Computed values

Si-alloyed polar Pca2₁ HfO2 with Si on 6.25% of cation sites, (001)-oriented film at -1% biaxial strain, single Hf30Si2O64 special quasirandom structure by LDA (remark: not checked against measurements) => direction-averaged clamped-strain static permittivity 22.9, static dielectric constant normal to the film at fixed strain 25.9, one third of the trace of the optical dielectric tensor 5.08, κ along the long axis a (static, fixed strain) 18.3, strain-clamped static dielectric constant εbb 24.7, εcc(0) at fixed strain, c being the polar axis 25.9
tetragonal (P42/nmc) HfO2 with Al on 6.25% of the cation sites and compensating vacancies on 1.56% of the O sites, clamped to the polar phase's (111) plane at +2% biaxial strain, in its own lowest orientation, one quasi-random Hf30Al2O63 cell by r2SCAN (remark: the same calculation in r2SCAN+rVV10 missed its lab check; the tetragonal cell is distorted, and is tetragonal only on average) => direction-averaged clamped-strain static permittivity 35.6, static relative permittivity perpendicular to the film plane, strain held fixed, 4-fold axis inclined about 55° to the normal 28.1, lowest principal low-frequency permittivity at constant strain, electronic plus ionic 21.5, second-largest principal static permittivity at constant strain 34.0, highest principal component of the static clamped-strain permittivity 51.4
Zr-substituted perovskite BaTiO3 (2 Zr on Ti sites per 8 formula units), one quasi-random cell, stress-free, space group Cm, pseudocubic axes a ≤ b ≤ c, single domain at 0 K and fixed strain by r2SCAN+rVV10 with PBEsol's Born charges and ε∞ (remark: this method missed its lab check; the cell is polar, so this may be a frozen ferroelectric's response) => mean zero-frequency dielectric permittivity ε(0) 39.7, static relative permittivity along the a axis 46.6, b-axis static k value 46.6, total (ionic + electronic) dielectric constant in the c direction 25.9
Hf0.5Zr0.5O2 (polar orthorhombic, Pca2_1) co-doped with La on 6.25% and Ga on 6.25% of cation sites, with charge-compensating vacancies on 3.12% of the O sublattice, zero pressure, one Hf14Zr14La2Ga2O62 SQS by r2SCAN => direction-averaged clamped-strain static permittivity 23.9, κ along the long axis a (static, fixed strain) 21.8, strain-clamped static dielectric constant εbb 23.9, εcc(0) at fixed strain, c being the polar axis 25.9